{"formula": "trigonal SrIr2P2", "sg": "#154", "case": "(0001) facet, Ir termination above P, from the bulk band edges", "xc": "r2SCAN", "electron affinity [eV]": 3.86}
{"formula": "trigonal MgZnSnF6", "sg": "#149", "case": "(10-10) facet, a half layer of SnF2 termination above Zn, from the bulk band edges", "xc": "HSE06", "electron affinity [eV]": 1.82}
{"formula": "huntite-type TbFe3(BO3)4", "case": "(11-23) facet, O termination above 2 O, from the bulk band edges", "xc": "HSE06", "remark": "4f levels left out", "electron affinity [eV]": 4.01}
{"formula": "CaCoN", "sg": "P42/mmc", "case": "(100) surface, ending in Co2N over Ca2N, from the bulk band edges", "xc": "HSE06", "electron affinity [eV]": 4.08}
{"formula": "CaO2", "sg": "Pna21", "case": "(100) surface, ending in O over Ca, from the bulk band edges", "xc": "HSE06", "electron affinity [eV]": 0.13}
{"formula": "monoclinic Bi2InCrO6", "sg": "#14", "case": "(10-1) facet, O termination above O, from the bulk band edges", "xc": "r2SCAN+U", "electron affinity [eV]": 3.07}
{"formula": "trigonal Cs2TcF6", "sg": "#164", "case": "(0001) facet, Cs termination above 3 F, from the bulk band edges", "xc": "HSE06", "electron affinity [eV]": 2.09}
{"formula": "trigonal Zn4Ta2O9", "sg": "#165", "case": "(0001) facet, Zn termination above 3 O, from the bulk band edges", "xc": "r2SCAN", "electron affinity [eV]": 2.63}
{"formula": "MgCdTe2", "sg": "Pmc21", "case": "(010) surface, ending in CdTe over MgTe, from the bulk band edges", "xc": "r2SCAN+rVV10", "electron affinity [eV]": 3.89}
{"formula": "tetragonal Rb2KNiF6", "sg": "#139", "case": "(101) facet, a half layer of K termination above Rb, from the bulk band edges", "xc": "r2SCAN+U", "electron affinity [eV]": 3.61}
{"formula": "orthorhombic Bi2O2(SeO4)", "sg": "#68", "case": "(011) facet, O termination above Bi, from the bulk band edges", "xc": "r2SCAN", "electron affinity [eV]": 3.99}
{"formula": "monoclinic CaGa4O7", "sg": "#15", "case": "(111) facet, O termination above Ca, Ga and O, from the bulk band edges", "xc": "r2SCAN", "electron affinity [eV]": 3.45}
{"formula": "monoclinic Be2Sn2AsP3", "sg": "#5", "case": "(001) facet, a half layer of As termination above Sn, from the bulk band edges", "xc": "r2SCAN", "electron affinity [eV]": 3.77}
{"formula": "orthorhombic CaAgPO4", "sg": "#63", "case": "(112) facet, O termination above O, from the bulk band edges", "xc": "HSE06", "electron affinity [eV]": 2.80}
{"formula": "BaCu2O3", "sg": "Cmmm", "case": "(101) surface, ending in BaCu2O3 over BaCu2O3, from the bulk band edges", "xc": "HSE06", "electron affinity [eV]": 1.56}
{"formula": "rhombohedral GeSb2Se4", "sg": "#166", "case": "(0001) facet, Se termination above Sb, from the bulk band edges", "xc": "HSE06", "electron affinity [eV]": 4.65}
{"formula": "triclinic C9H9ClCuN5", "sg": "#2", "case": "(011) facet, H termination above a half layer of H and C, from the bulk band edges", "xc": "r2SCAN+rVV10", "electron affinity [eV]": 3.03}
{"formula": "orthorhombic La3SbO7", "sg": "#63", "case": "(001) facet, La2O3 termination above 2 O, from the bulk band edges", "xc": "HSE06", "electron affinity [eV]": 0.30}
{"formula": "SrZn2F6", "sg": "C2/m", "case": "(110) surface, ending in F over F and Zn, from the bulk band edges", "xc": "HSE06", "electron affinity [eV]": 2.31}
{"formula": "tetragonal Ba4HfTi3O12", "sg": "#107", "case": "(110) facet, a half layer of O termination above Ba2HfTiO2, from the bulk band edges", "xc": "HSE06", "electron affinity [eV]": 4.01}
{"formula": "layered perovskite Ca2Nb2O7", "sg": "#4", "case": "(10-1) facet, O termination above O and Ca, from the bulk band edges", "xc": "r2SCAN", "electron affinity [eV]": 3.31}
{"formula": "monoclinic SrCrP2O7", "sg": "#14", "case": "(100) facet, Sr termination above O, from the bulk band edges", "xc": "r2SCAN+U", "electron affinity [eV]": 0.50}
{"formula": "half-Heusler YAuSn", "sg": "F-43m", "case": "(311) surface, ending in half a plane of Au over Y, from the bulk band edges", "xc": "r2SCAN", "electron affinity [eV]": 2.86}
{"formula": "BaGa2Sb2", "sg": "Pnma", "case": "(201) surface, ending in Sb over Ba and Ga, from the bulk band edges", "xc": "r2SCAN+rVV10", "electron affinity [eV]": 3.57}
{"formula": "tetragonal BaAg2O2", "sg": "#141", "case": "(100) facet, a half layer of Ag termination above BaAgO2, from the bulk band edges", "xc": "HSE06", "electron affinity [eV]": 1.61}
{"formula": "monoclinic BaLaAlTe4", "sg": "#11", "case": "(011) facet, Te termination above Ba, Te and Te, from the bulk band edges", "xc": "r2SCAN+rVV10", "electron affinity [eV]": 3.40}
{"formula": "monoclinic Zn2Sn2As3P", "sg": "#5", "case": "(100) facet, a half layer of As termination above ZnSn, from the bulk band edges", "xc": "HSE06", "electron affinity [eV]": 4.30}
{"formula": "Na6CoSe4", "sg": "P63mc", "case": "(11-20) surface, ending in Na (out of NaSe) over Se (out of NaSe) and Na, from the bulk band edges", "xc": "r2SCAN", "electron affinity [eV]": 1.74}
{"formula": "monoclinic SrAg2NiF6", "sg": "#14", "case": "(010) facet, F termination above F and AgF, from the bulk band edges", "xc": "r2SCAN+U", "electron affinity [eV]": 3.79}
{"formula": "In4As3P", "sg": "P-43m", "case": "(100) surface, ending in half a plane of As over 2 In, from the bulk band edges", "xc": "HSE06", "electron affinity [eV]": 4.66}
{"formula": "orthorhombic MnHfSb2O8", "sg": "#65", "case": "(010) facet, 2 O termination above MnHfSb2O4, from the bulk band edges", "xc": "HSE06", "electron affinity [eV]": 5.35}
{"formula": "monoclinic RuPS", "sg": "#14", "case": "(001) facet, P termination above S, from the bulk band edges", "xc": "HSE06", "electron affinity [eV]": 4.69}